{"compound": "La4Sc", "system": "(110) film, about 8 Å thick ({100} on the underlying cubic axes)", "method": "HSE06", "electronic density of states near the Fermi level (within about 0.2 eV) [states/eV per atom]": 1.404}
{"compound": "CoGa4Ru2Sc(11-20) surface", "space_group": "R-3m", "system": "thickness t = 10.6 Å", "method": "PBEsol", "electronic density of states near the Fermi level (within about 0.2 eV) [states/eV per atom]": 0.592}
{"compound": "CGe4Si5(010) surface", "space_group": "Cm", "system": "thickness t = 5.6 Å", "method": "PBEsol", "electronic density of states near the Fermi level (within about 0.2 eV) [states/eV per atom]": 0.225}
{"compound": "CGa2La2Ru2", "space_group": "C2/m", "method": "HSE06", "electronic density of states near the Fermi level (within about 0.2 eV) [states/eV per atom]": 0.363}